{"formula": "MgAl2SiO6", "sg": "R3", "xc": "r2SCAN", "net magnetic moment [μB/atom]": 0.00}
{"formula": "LiScMg2Sn2", "sg": "Fdd2", "xc": "r2SCAN", "net magnetic moment [μB/atom]": 0.00}
{"formula": "F7 K1 Sc2", "sg": "Cmmm", "xc": "r2SCAN", "net magnetic moment [μB/atom]": 0.00}
{"formula": "Li1 Mg2 Zn3", "sg": "P6_3/mmc", "xc": "r2SCAN", "net magnetic moment [μB/atom]": 0.00}
{"formula": "LiMg2In2", "sg": "Cmcm", "xc": "r2SCAN", "net magnetic moment [μB/atom]": 0.00}
{"formula": "Bi1 Ca1 Li1 Te1", "sg": "P4/nmm", "xc": "r2SCAN+rVV10", "net magnetic moment [μB/atom]": 0.00}
{"formula": "Hg1 N2 Se2 Th2", "sg": "P-4m2", "xc": "HSE06", "net magnetic moment [μB/atom]": 0.00}
{"formula": "CeThO4", "sg": "I41/amd", "xc": "r2SCAN", "net magnetic moment [μB/atom]": 0.00}
{"formula": "B2 Ga2 O6", "sg": "P1", "xc": "r2SCAN", "net magnetic moment [μB/atom]": 0.00}
{"formula": "Ba2 N2 Ni1 Pt1", "sg": "P4_2/mnm", "xc": "r2SCAN", "net magnetic moment [μB/atom]": 0.00}
{"formula": "lead bismuth oxybromide (PbBiO2Br)", "sg": "P4mm", "xc": "r2SCAN", "net magnetic moment [μB/atom]": 0.00}
{"formula": "C2 Mg1 S1 Ti4", "sg": "R-3m", "xc": "r2SCAN", "net magnetic moment [μB/atom]": 0.00}